Simulation summary

| Crystal | Symmetry | Method | Remark | Result |
|---|---|---|---|---|
| Sc1 Sn1 Zr3 | P1̄, No. 2 | r2SCAN | metallic, and in good metals electrons carry most of the heat | Pugh's ratio B/G 2.50; P-wave velocity VP 4.72 km s⁻¹; transverse sound velocity 2.41 km s⁻¹; Debye-averaged speed of sound 2.70 km s⁻¹; Debye temp. 283 K; glass limit of κ_lat 0.66 W m⁻¹ K⁻¹ |
| KIrIO6 | P312 | HSE06 | - | calculated Eg 1.65 eV |
| MgMn(SeO4)2 | I-4m2 | r²SCAN+U | - | C11 136 GPa; C12 37.8 GPa; C13 79.6 GPa; C33 239 GPa; C44 40.4 GPa; C66 20.7 GPa |
| Na2 O8 Pt3 | C2/m, No. 12 | r2SCAN | - | ΔHf -0.89 eV/atom |
| Sr3InO | C2/m | r²SCAN+rVV10 | - | electric field gradient Vzz at In -7.07 ×10²¹ V/m²; ηQ(In) 0.64; In quadrupolar coupling constant CQ (absolute value) 132 MHz; In NQR frequency ν_NQR (highest line) 21.3 MHz; electric field gradient Vzz at O -1.79 ×10²¹ V/m²; ηQ(O) 0.64 |
| Ag2 Sr1 Zn9 | R3̄m, No. 166 | r2SCAN | - | average Bader volume of Sr 17.3 Å^3; average Bader volume of Ag 20.1 Å^3; average Bader volume of Zn 15.4 Å^3 |
| Cr1 F6 K1 Sr1 | P3̄1c, No. 163 | r²SCAN+U | - | shortest Cr–F bond length 1.92 Å; shortest Sr–F bond length 2.43 Å; shortest K–F bond length 2.64 Å |
| Tl2TcCl4F2 | C2/m | r²SCAN+rVV10 | - | shortest Tc–F bond length 1.94 Å; shortest Tc–Cl bond length 2.36 Å; shortest Tl–F bond length 2.78 Å |
| FrHoCdSe3 | Cmcm | r²SCAN+rVV10 | - | ΔHf -1.59 eV/atom |
| C₉H₁₁BrN₂O₃ | P1̄, No. 2 | r²SCAN+rVV10 | - | CBM effective mass 13.00 m₀ |
| Y3Co2Ge3 | Cmcm | r2SCAN | - | electric field gradient Vzz at Co -5.75 ×10²¹ V/m²; ηQ(Co) 0.89; Co quadrupolar coupling constant CQ (absolute value) 58.4 MHz; Co NQR frequency ν_NQR (highest line) 11.5 MHz |
| C₄H₆CoO₆ | P2₁/c, No. 14 | r²SCAN+U+rVV10 | - | electron effective mass along a direction 21° from [101̄] 48 m₀ |